Calculated properties

Calculations on vanadium on a lattice site in C (space group Fd-3m) (charge -1, spin 1, about Td symmetry, nucleus: C with 4 C at 1.53 to 1.55 Å, 4.38 Å from the atom with the most spin, mean of 12 alike) with PBEsol on HSE06 geometries yield a ¹³C Fermi contact term a of 1.63 MHz, a dipolar ¹³C hyperfine coupling constant T (A∥ = a_iso + 2T) of 0.22 MHz and an atomic spin population (Voronoi partitioning) of 0.001 electrons. With PBEsol on HSE06 geometries, we obtain for C on Si's site next to Mg on Si's site in 4H-SiC (space group P63mc) (4H polytype, charge +1, spin 3/2, on the hexagonal site of Si and the quasi-cubic site of Si, about Cs symmetry, nucleus: C with 3 Si at 1.85 to 1.86 Å and 1 Mg at 2.13 Å, 3.15 Å from the atom with the most spin, mean of 2 alike) a ¹³C Fermi contact term a of 8.55 MHz, a dipolar ¹³C hyperfine coupling constant T (A∥ = a_iso + 2T) of 9.78 MHz and an atomic spin population (Voronoi partitioning) of 0.331 electrons.